Computed values

vertical heterostructure of anti-aligned WSe2 (bottom, AbA) and MoSe2 (top, CbC) monolayers, stacking sequence read from the bottom, uppercase = anion, commensurately strained, vertical applied field E = D/ε_0, up is positive, frozen geometry by DFT-LDA (remark: not checked against measurements) -> energy relative to AbA BaB stacking at 2 V/nm 35.96 meV per unit cell
an antiparallel bilayer of WS2 on MoS2 midway between AbA BaB and AbA CbC stacking, sites lettered from the bottom, anions in capitals, strained to a common lattice, in an applied vertical field D/ε0, positive upward, atoms held fixed by r2SCAN+rVV10 (remark: not checked against measurements) -> energy relative to AbA BaB stacking at 2 V/nm 19.96 meV per unit cell